* (1 0 0)-oriented AlGaZn2Ca surface in No. 119, 6.1 Å film: DFT-HSE06 calculated band gap 0.00 eV